GGA-PBEsol run on Ag3Cu2Mg3 (#21) finished: mean distance from Ag to its 12 nearest neighbours = 2.835 Å